First-principles data

Q: What does DFT (PBEsol) give for the band of the umbrella of CH3 bonded to C (mixed with the wag of CH2 bonded to C and O; 3 modes per cell) at the reacting site after the step O-H* + Hf(OEt)4 → O-Hf(OEt)3* + EtOH on hydroxylated α-cristobalite SiO$_2$(101) (single silanols, 4.9 OH/nm²) (1.6 nm² cell) (remark: not checked against measurements; the product may have lower forms; rough, from few k-points)?
A: The I$_{IR}$ per cell (in-plane, x + y) is 6.8 km/mol.